Task: estimate the r2SCAN meta-GGA result for RbHSe (space group R3m).
Answer: electronic permittivity by r2SCAN 2.94

Q: What does r2SCAN meta-GGA give for RuCoBaAs<sub>2</sub> (space group I-4m2)?
A: The formation energy is -0.71 eV per atom.

Task: estimate the HSE06 hybrid DFT result for Rb2AgScF6 (space group R-3).
Answer: calculated band gap 5.30 eV

Task: estimate the r2SCAN meta-GGA result for AgP<sub>8</sub>I (space group Pm).
Answer: calculated band gap 0.66 eV

Q: What does HSE06 hybrid DFT give for Pb<sub>2</sub>Ba<sub>3</sub>Cl<sub>10</sub> (space group Pnma)?
A: The calculated least direct gap is 5.37 eV.

Q: What does HSE06 hybrid DFT give for SnSeS (space group P-3m1)?
A: The calculated least direct gap is 1.64 eV.

Task: estimate the PBEsol, with the gap widened to HSE06's result for zinc-blende boron phosphide (carriers: holes).
Answer: electronic permittivity with the gap widened to HSE06's 8.3 and static permittivity with the gap widened to HSE06's 8.4

Task: estimate the r2SCAN meta-GGA result for Na15Sn4 (space group I-43d).
Answer: formation energy -0.21 eV per atom

Q: What does an independent-particle absorption spectrum (r2SCAN+rVV10, shifted to HSE06's gap) give for AgSrTeF (space group P4/nmm)?
A: The birefringence at 589 nm is 0.068, the refractive index at 589 nm is 2.67 and the calculated height of the onset of absorption above the band gap is 0.04 eV.

Q: What does r2SCAN+rVV10 give for Zn<sub>3</sub>Hf (space group Pm-3m)?
A: The formation energy is -0.22 eV per atom.

Q: What does r2SCAN meta-GGA give for LuAlC (space group P-3m1)?
A: The density is 7.10 g/cm³, the energy above competing phases is 225 meV/atom and the cohesive energy is 5.51 eV/atom.

Q: What does r2SCAN+rVV10 give for NaGeI<sub>3</sub> (space group R3c)?
A: The shear modulus is 5.8 GPa and the Young's modulus is 14.7 GPa.

Task: estimate the r2SCAN meta-GGA result for ilmenite-type SnTiO<sub>3</sub>.
Answer: density 4.43 g/cm³, energy above competing phases 11 meV/atom and cohesive energy 5.84 eV/atom

Q: What does DFT (PBEsol) give for OsRu<sub>2</sub>NbY<sub>2</sub> (space group P4/mmm)?
A: The volume is 17.8 Å³ per atom.

Task: estimate the r2SCAN+rVV10 result for SnCdSrSe<sub>4</sub> (space group Ama2).
Answer: lattice thermal conductivity in its worst direction at 300 K by the Boltzmann equation in r2SCAN 0.83 W/(m K), share of the lattice thermal conductivity that is tunnelling between modes in r2SCAN with dispersion forces at 300 K 11 %, mean width of the phonons, as a share of their frequency, in r2SCAN with dispersion forces at 300 K 2.6 %, ratio of the best direction's lattice thermal conductivity to the worst's at 300 K by the Boltzmann equation in r2SCAN 1.51, free path beyond which half of the heat is carried at 300 K by the Boltzmann equation in r2SCAN 33.5 nm and mean lattice thermal conductivity with one isotope of each element at 300 K by the Boltzmann equation in r2SCAN 1.02 W/(m K)

Task: estimate the HSE06 hybrid DFT result for BaTl<sub>2</sub>S<sub>2</sub> (space group R-3m).
Answer: calculated least direct gap 2.27 eV

Task: estimate the r2SCAN meta-GGA result for AcBO<sub>3</sub> (space group Pnma).
Answer: lowest optical vibration 81 cm⁻¹, lowest polar vibration 144 cm⁻¹ and width of negative permittivity between 30 and 330 cm⁻¹ 87 cm⁻¹

Q: What does r2SCAN+rVV10 give for hexagonal niobium diboride?
A: The spin polarisation of the current, negative for the minority spin is 0.0 %, the root-mean-square Fermi velocity is 8.99 10⁵ m/s, the lowest plasma frequency of any direction is 8.61 eV, the resistivity times mean free path is 6.1 10⁻¹⁶ Ω m², the resistivity times mean free path, along the best axis is 5.9 10⁻¹⁶ Ω m² and the resistivity times mean free path, along the worst axis is 6.1 10⁻¹⁶ Ω m².

Task: estimate the r2SCAN meta-GGA result for Be<sub>2</sub>Zr<sub>2</sub>SiB (space group Pmmn).
Answer: net magnetic moment 0.00 μB per atom

Q: What does DFT (PBEsol) give for SnPdSc (space group F-43m)?
A: The net magnetic moment is 0.00 μB per atom.

Q: What does r2SCAN meta-GGA give for calcium-intercalated graphite (CaC<sub>6</sub>)?
A: The resistivity at 300 K of a square wire 8 nm wide in r2SCAN is 22.7 μΩ cm.

Task: estimate the r2SCAN+rVV10 with independent particles and HSE06's gap result for K2PdCl4 (space group P4/mmm).
Answer: electronic permittivity by independent particles 3.00, Abbe number 25.6, spread of the onset of absorption between polarisations 1.64 eV, limiting solar efficiency of a film 500 nm thick 0.2 % and absorption coefficient at 589 nm 0.00 per μm

Q: What does r2SCAN meta-GGA give for orthorhombic niobium oxyphosphate?
A: The electronic permittivity is 3.83, the lowest optical vibration is -49 cm⁻¹, the highest vibration at Γ, with the longitudinal shift is 1238 cm⁻¹, the largest principal refractive index is 2.02 and the largest principal Born charge of Nb is 9.21 e.

Task: estimate the r2SCAN meta-GGA result for TaLi<sub>2</sub>NaSe<sub>4</sub> (space group I-42m).
Answer: volume 27.0 Å³ per atom